Relaxed structures from a DFT study of these cases:
- bulk tetragonal (P42/nmc) ZrO2; clamped to the polar phase's lattice in its (100) plane, pseudocubic indices, fourfold axis in the plane along the polar phase's long axis
- bulk rutile IrO2; stress-free
- a shorted capacitor of tetragonal (P42/nmc) ZrO2 (100) between O-ended IrO2(100) electrodes; 8 cation planes thick, clamped to the polar phase's lattice, pseudocubic indices, fourfold axis in the plane along the polar phase's long axis, rutile IrO2 strained to fit the film, single domain

They can include metastable forms, forms that only their symmetry keeps from distorting, and reference structures, such as a clean host or a free molecule. Many lattices were held, and may come from another functional. Learned potentials proposed many of the starting structures, and made any amorphous part.

A periodic stack of film and electrode (30 Ir, 156 O and 48 Zr atoms), relaxed in r2SCAN+rVV10 with its third lattice vector free:
234
Lattice="5.2694 0 0 0 15.1772 0 -1.7722 4.3215 32.3684" pbc="T T T"
Zr 2.885 7.712 0.132
Zr 0.315 9.971 0.058
Zr 2.901 12.502 0.189
O 3.404 1.154 1.006
O 3.728 3.754 1.142
O 1.196 6.4 1.073
O 1.133 3.871 1.187
O 4.381 8.769 1.186
O 1.341 11.354 1.233
O 1.541 13.864 1.181
O 0.726 1.282 1.299
O 4.201 13.839 1.336
O 3.883 6.326 1.512
O 1.748 8.859 1.484
O 3.977 11.29 1.486
Zr 2.448 5.006 2.362
Zr 4.993 2.685 2.456
Zr 0.149 12.599 2.484
Zr 2.461 15.177 2.499
Zr 0.179 7.575 2.607
Zr 2.742 10.187 2.704
O 4.067 1.369 3.714
O 0.905 3.885 3.697
O 1.751 6.437 3.677
O 0.927 14.013 3.743
O 1.461 1.329 3.768
O 3.549 3.919 3.76
O 3.836 8.94 3.828
O 1.667 11.499 3.817
O 1.174 8.929 3.921
O 3.532 14.08 3.886
O 4.425 6.54 4.029
O 4.327 11.531 3.969
Zr 2.542 2.537 5.025
Zr -0.109 15.279 4.979
Zr -0.023 5.078 5.133
Zr 2.743 7.621 5.084
Zr 0.075 10.157 5.145
Zr 2.729 12.707 5.169
O 0.964 1.315 6.294
O 3.597 1.281 6.288
O 1.543 3.842 6.285
O 4.173 3.795 6.311
O 1.088 6.369 6.301
O 3.704 6.345 6.416
O 1.68 8.866 6.421
O 4.298 8.881 6.361
O 1.131 11.415 6.395
O 3.754 11.437 6.449
O 1.619 13.941 6.382
O 4.274 13.956 6.363
Zr -0.032 2.556 7.598
Zr 2.619 5.062 7.594
Zr 0.058 7.601 7.638
Zr 0.059 12.694 7.627
Zr 2.651 15.19 7.634
Zr 2.696 10.138 7.661
O 1.016 3.828 8.835
O 3.642 3.787 8.841
O 1.592 1.295 8.854
O 4.236 1.274 8.873
O 1.617 6.357 8.851
O 4.249 6.352 8.903
O 1.088 8.867 8.939
O 3.726 8.871 8.889
O 1.1 13.928 8.935
O 3.725 13.95 8.919
O 1.684 11.395 8.957
O 4.328 11.436 8.953
Zr 0.005 5.083 10.133
Zr 2.638 2.525 10.162
Zr 2.647 7.621 10.153
Zr 0.084 10.16 10.197
Zr 2.73 12.666 10.196
Zr 0.04 15.208 10.157
O 4.215 3.784 11.344
O 1.568 3.806 11.396
O 3.676 6.34 11.432
O 1.024 6.356 11.369
O 4.27 8.876 11.376
O 3.687 16.441 11.431
O 1.071 16.46 11.405
O 1.617 8.853 11.49
O 1.158 11.379 11.508
O 3.797 11.426 11.482
O 1.73 13.907 11.497
O 4.367 13.939 11.504
Zr -0.035 2.512 12.627
Zr 2.625 5.062 12.643
Zr -0.038 7.599 12.707
Zr 2.726 10.142 12.662
Zr 0.155 12.683 12.765
Zr 2.801 15.117 12.815
O 3.636 3.69 13.823
O 3.554 8.684 13.765
O 1.528 6.293 13.867
O 4.421 16.32 13.913
O 1.026 3.724 13.977
O 4.136 6.283 13.965
O 4.422 11.302 14.033
O 1.233 13.895 14.021
O 1.757 16.389 14.04
O 0.958 8.785 14.112
O 1.796 11.337 14.096
O 3.896 13.85 14.079
Zr -0.042 5.036 15.092
Zr 2.529 7.643 15.182
Zr 2.545 2.618 15.306
Zr 2.976 12.533 15.34
Zr 0.231 15.219 15.292
Zr 0.254 10.212 15.428
O 3.988 3.929 16.305
O 0.966 6.359 16.305
O 4.092 8.891 16.28
O 1.968 13.933 16.493
O 3.755 16.555 16.462
O 1.355 3.862 16.563
O 3.602 6.448 16.604
O 1.567 11.344 16.607
O 1.146 16.533 16.603
O 1.508 8.815 16.718
O 4.241 11.461 16.651
O -0.709 14.06 16.786
Zr -0.206 2.715 17.605
Zr 2.396 5.241 17.728
Zr -0.174 7.504 17.66
Zr 2.937 10.038 17.805
Zr 0.596 12.767 17.796
Zr 2.981 15.242 17.908
O 3.27 3.763 18.719
O 1.245 6.539 18.803
O -0.641 9.163 18.757
O 2.696 11.723 18.865
O 1.275 14.272 18.862
O -0.643 16.44 18.89
O 3.825 6.417 19.22
O 0.427 3.861 19.331
O 0.168 11.593 19.44
O 2.065 9.071 19.467
O 3.761 14.092 19.53
O 2.079 16.545 19.52
Ir 4.062 4.664 20.305
Ir 2.272 7.265 20.335
Ir 0.416 9.799 20.342
Ir 3.827 12.289 20.374
Ir 0.445 17.276 20.377
Ir 2.169 14.825 20.514
O -1.109 2.923 21.243
O 2.446 5.465 21.16
O 0.657 8.022 21.198
O 4.065 10.518 21.204
O 2.287 13.035 21.316
O 0.561 15.559 21.344
O 1.523 2.932 21.816
O -0.2 5.493 21.782
O 3.299 8.007 21.82
O 1.452 10.51 21.86
O -0.342 13.013 21.893
O 3.214 15.559 21.966
Ir 1.398 4.728 22.654
Ir -0.362 7.259 22.673
Ir 3.093 9.771 22.704
Ir 3.112 17.362 22.733
Ir 1.28 12.269 22.76
Ir -0.457 14.795 22.791
O 1.253 6.503 23.534
O 2.987 3.975 23.555
O -0.548 9.028 23.565
O 2.91 11.53 23.614
O 1.148 14.039 23.646
O -0.579 16.585 23.635
O 0.363 3.956 24.166
O 3.89 6.501 24.169
O 2.091 9.033 24.205
O 2.077 16.595 24.231
O 0.274 11.539 24.251
O 3.787 14.052 24.269
Ir -1.249 4.719 25.039
Ir 2.27 7.25 25.04
Ir 0.466 9.763 25.081
Ir -1.337 12.277 25.123
Ir 2.181 14.808 25.124
Ir 0.466 17.352 25.081
O 2.415 5.475 25.894
O 0.658 7.988 25.911
O -1.146 18.109 25.932
O -1.159 10.494 25.956
O 2.312 13.025 25.993
O 0.569 15.571 25.996
O -0.216 5.488 26.517
O 3.292 7.997 26.548
O 1.51 18.12 26.528
O 1.48 10.499 26.597
O -0.321 13.024 26.629
O 3.213 15.552 26.608
Ir 1.389 4.733 27.372
Ir -0.348 7.259 27.403
Ir 3.088 17.342 27.43
Ir 3.109 9.756 27.458
Ir 1.294 12.269 27.489
Ir -0.467 14.799 27.508
O 2.988 3.969 28.196
O 1.275 6.515 28.27
O -0.519 9.018 28.302
O 2.902 11.52 28.341
O -0.593 16.595 28.346
O 1.132 14.034 28.381
O 0.37 3.969 28.818
O -1.354 6.494 28.848
O 2.038 16.605 28.919
O 2.137 9.011 28.959
O 0.275 11.506 28.963
O -1.516 14.063 29.002
Ir -1.237 4.703 29.649
Ir 2.375 7.24 29.789
Ir 0.517 9.73 29.819
Ir -1.34 12.263 29.826
Ir 0.484 17.429 29.785
Ir 2.138 14.865 29.857
O 2.442 5.437 30.632
O -1.149 18.161 30.642
O 0.765 7.937 30.721
O -1.133 10.457 30.693
O 0.502 15.666 30.834
O 2.378 13.112 30.94
O -0.344 5.257 31.301
O 3.506 7.807 31.299
O 1.574 18.268 31.27
O 1.572 10.369 31.404
O -0.311 12.99 31.355
O 2.929 15.769 31.442
Zr 3.218 19.466 32.258
Zr 0.327 6.768 32.363
Zr 3.263 9.495 32.356
